Crystal & Symmetry & Method & Result \\
\hline
NaInSeS & P3m1 & r²SCAN+rVV10 & formation energy -1.0 eV per atom \\
ZnZr₆Cl₁₂ & R-3 & r2SCAN & bulk modulus 26 GPa \\
Sr₄Ga₂Al₃Ge₁₈ & P23 & r2SCAN & formation energy -0.2 eV per atom \\
Tl2In10SnGe2Te19 & C2 & r²SCAN+rVV10 & density 5.86 g/cm³; energy above competing phases 33 meV/atom; cohesive energy 3.01 eV/atom \\
PdH & Pbam & r2SCAN & shear modulus 27 GPa; Young's modulus 77 GPa \\
TiNbO₃N & Imm2 & r2SCAN & volume 12 Å³ per atom \\
MgHf₃S₆ & I4₁/amd & r²SCAN+rVV10 & mean ε2 of the transitions between bands from 800 to 2500 nm 4.3; mean absorption of a small sphere in water from 700 to 1350 nm 19.4 μm² per μm³; mean absorption of a small sphere in water from 400 to 700 nm 4.1 μm² per μm³ \\
CuBe₂BS₄ & I-42m & r²SCAN+rVV10 & net magnetic moment 0.0 μB per atom \\